Calculated properties

According to GGA-PBE, MgZnSn2O6 (space group Pmc21) has an E$_{form}$ of -1.8 eV per atom.
At the GGA-PBEsol level, tetragonal Pb$_{2}$ZrTiO$_{6}$ (space group P4mm, no. 99) shows an E$_{form}$ of -2.5 eV per atom.
At the SevenNet-l3i5 (machine-learned potential) level, rhombohedral Mn$_{2}$Co$_{4}$HgGe (space group R$\bar{3}$m, no. 166) shows an E$_{form}$ of 0.0 eV per atom.
According to MACE-MPA-0 (machine-learned potential), trigonal PbSiGe$_{2}$ (space group P3m1, no. 156) has an E$_{form}$ of 0.2 eV per atom.
At the MACE-MPA-0 (machine-learned potential) level, cubic Li$_{5}$AsO (space group F$\bar{4}$3m, no. 216) shows an E$_{form}$ of -0.8 eV per atom.
At the DFT-LDA level, Pb4Sn3Se7 (space group R3m) shows an E$_{form}$ of -0.5 eV per atom.
According to GGA-PBEsol, hexagonal SnBi (space group P6$_{3}$/mmc, no. 194) (remark: doubtful: it includes the strain energy of another functional's geometry) has an E$_{form}$ of 0.1 eV per atom.
At the SevenNet-l3i5+D3(BJ) (machine-learned potential) level, monoclinic ordered Mg$_{0.25}$Zn$_{0.75}$O (space group Cm, no. 8) shows an E$_{form}$ of -1.8 eV per atom.
At the AM05 level, monoclinic Sn$_{7}$Si$_{5}$ (space group Cm, no. 8) shows an E$_{form}$ of 0.1 eV per atom.
According to PET-OMat-S (machine-learned potential), Cd4Hg2SeSTe4 (space group C2) has an E$_{form}$ of -0.4 eV per atom.
According to PBE+D3(BJ), Ga6Se5S (space group Cm) has an E$_{form}$ of -0.6 eV per atom.
According to GGA-PBEsol, monoclinic CoNi$_{3}$Ge$_{2}$Si$_{2}$ (space group Pm, no. 6) has an E$_{form}$ of -0.5 eV per atom.